Calculated properties

Task: estimate the HSE06 on r2SCAN geometries result for an O atom (bonded to 2 In and 1 Ga; 3.38 Å from the defect) at an O vacancy holding one H (charge -1; as H on metal; the missing O was bonded to 1 In, 1 Ga and 1 Zn; nearest metals In at 1.5 Å, Ga at 1.6 Å, Ga at 2.6 Å, Ga at 3.5 Å and Ga at 3.6 Å) in am-InGaZnO$_4$ (remark: such values missed their lab check; a learned potential made the glass; the structure isn't a minimum in HSE06; metals trap two of the electrons, and in HSE06 such forms are almost never as stable as charge +1).
Answer: quadrupole coupling C_Q of ¹⁷O 5.09 MHz

Q: What does LAK on r2SCAN geometries give for an O atom (bonded to 3 In and 1 Zn; 3.09 Å from the defect) at an O vacancy holding two H (charge 0; as two H on metals; the missing O was bonded to 3 In and 1 Zn; nearest metals In at 2.0 Å, In at 2.5 Å, Zn at 2.5 Å, In at 2.7 Å and In at 2.8 Å) in a-InGaZnO (In:Ga:Zn = 5:1:3) (remark: such values missed their lab check; a learned potential made the glass; includes a lasting rearrangement of the glass)?
A: The quadrupole coupling C_Q of ¹⁷O is 0.98 MHz.

Task: estimate the r2SCAN result for an O atom (bonded to 1 In and 3 Zn; 3.78 Å from the defect) at an O vacancy holding one H (charge -1; as H on metal; the missing O was bonded to 1 In and 3 Zn; nearest metals Zn at 1.5 Å, Zn at 1.8 Å, In at 2.0 Å, Zn at 2.5 Å and Zn at 3.1 Å) in In-Zn-O in the amorphous phase (In:Zn at. ratio 1:3) (remark: such values missed their lab check; a learned potential made the glass; it may ionize in a larger cell; metals trap two of the electrons, and in HSE06 such forms are almost never as stable as charge +1).
Answer: quadrupole coupling C_Q of ¹⁷O 1.99 MHz and field-gradient asymmetry η 0.71

Q: What does LAK on r2SCAN geometries give for an O atom (bonded to 2 In and 1 Ga; 3.79 Å from the defect) at interstitial H (charge +1; as a hydroxyl; nearest metals Ga at 2.7 Å, In at 2.8 Å, In at 2.8 Å, In at 2.8 Å and Zn at 2.9 Å) in a-InGaZnO (In:Ga:Zn = 3:1:2) (remark: such values missed their lab check; a learned potential made the glass; includes a lasting rearrangement of the glass)?
A: The quadrupole coupling C_Q of ¹⁷O is 4.02 MHz.

Task: estimate the HSE06 on r2SCAN geometries result for an O atom (bonded to 3 In and 1 Ga; 2.81 Å from the defect) at an O vacancy (charge 0; the missing O was bonded to 3 In and 1 Ga; nearest metals In at 2.1 Å, In at 2.1 Å, Ga at 2.2 Å, In at 2.4 Å and In at 2.6 Å) in a-InGaZnO (In:Ga:Zn = 3:1:1) (remark: such values missed their lab check; a learned potential made the glass; it may ionize in a larger cell; the sign means little, as η is near 1).
Answer: quadrupole coupling C_Q of ¹⁷O -3.41 MHz

Task: estimate the HSE06 on r2SCAN geometries result for an O atom (bonded to 4 Zn at 1.94 to 2.08 Å) in amorphous In-Ga-Zn oxide (In:Ga:Zn = 1:1:4) (defect-free, quenched sample 4) (remark: such values missed their lab check; a learned potential made the glass; the sign means little, as η is near 1).
Answer: quadrupole coupling C_Q of ¹⁷O 3.47 MHz

Q: What does HSE06 on r2SCAN geometries give for an O atom (bonded to 4 In; 3.56 Å from the defect) at an O vacancy (charge +2; the missing O was bonded to 4 In; nearest metals In at 1.7 Å, In at 2.1 Å, In at 2.3 Å, In at 2.5 Å and Zn at 3.2 Å) in a-InGaZnO (In:Ga:Zn = 5:1:6) (remark: such values missed their lab check; a learned potential made the glass; includes a lasting rearrangement of the glass)?
A: The quadrupole coupling C_Q of ¹⁷O is 3.64 MHz.

Q: What does LAK on r2SCAN geometries give for an O atom (of a hydroxyl; neighbours In at 2.21 Å (which has 6 O), In at 2.25 Å (6 O), In at 2.41 Å (7 O); H at 0.973 Å; 0.97 Å from the defect) at interstitial H (charge +1; as a hydroxyl; nearest metals In at 2.7 Å, In at 2.8 Å, In at 2.8 Å, Ga at 3.0 Å and In at 3.2 Å) in amorphous In-Ga oxide (In:Ga = 3:1) (remark: such values missed their lab check; a learned potential made the glass; includes a lasting rearrangement of the glass)?
A: The quadrupole coupling C_Q of ¹⁷O is -6.43 MHz and the field-gradient asymmetry η is 0.15.

Q: What does r2SCAN give for an O atom (bonded to 3 In; 3.66 Å from the defect) at interstitial H (charge -1; as a hydroxyl; nearest metals Ga at 2.2 Å, Zn at 2.2 Å, Ga at 2.5 Å, Zn at 2.6 Å and In at 3.1 Å) in a-InGaZnO (In:Ga:Zn = 4:2:3) (remark: such values missed their lab check; a learned potential made the glass; metals trap two of the electrons, and in HSE06 such forms are almost never as stable as charge +1; includes a lasting rearrangement of the glass)?
A: The quadrupole coupling C_Q of ¹⁷O is 5.21 MHz and the field-gradient asymmetry η is 0.34.

Task: estimate the LAK on r2SCAN geometries result for an O atom (bonded to 1 In and 2 Ga; 3.53 Å from the defect) at an O vacancy (charge 0; the missing O was bonded to 1 Ga and 3 Zn; nearest metals Zn at 1.5 Å, Zn at 1.6 Å, Zn at 1.6 Å, Ga at 2.7 Å and In at 3.5 Å) in amorphous In-Ga-Zn oxide (In:Ga:Zn = 1:2:1) (remark: such values missed their lab check; a learned potential made the glass).
Answer: quadrupole coupling C_Q of ¹⁷O 5.82 MHz

Task: estimate the r2SCAN result for an O atom (bonded to 1 Ga and 2 Zn at 1.84 to 1.96 Å) in Ga-Zn-O in the amorphous phase (Ga:Zn at. ratio 1:5) (defect-free, quenched sample 1) (remark: such values missed their lab check; a learned potential made the glass; the sign means little, as η is near 1).
Answer: quadrupole coupling C_Q of ¹⁷O -3.97 MHz and field-gradient asymmetry η 0.94

Q: What does HSE06 on r2SCAN geometries give for an O atom (bonded to 3 Ga at 1.86 to 1.89 Å) in am-Ga$_2$O$_3$ (defect-free, quenched sample 4) (remark: such values missed their lab check; a learned potential made the glass)?
A: The quadrupole coupling C_Q of ¹⁷O is 5.87 MHz.